KCdSbBr3Cl3 (space group P1); hybrid DFT (HSE06) (remark: doubtful: it includes the strain energy of another functional's geometry); energy of mixing ΔE_mix (reference states: KCdSbCl6 and KCdSbBr6, both in space group P312) 0.511 meV atom⁻¹
KCdSbBrCl5 (space group P1); SCAN+rVV10 (remark: doubtful: it includes the strain energy of another functional's geometry); energy of mixing ΔE_mix (reference states: KCdSbCl6 and KCdSbBr6, both in space group P312) -0.267 meV atom⁻¹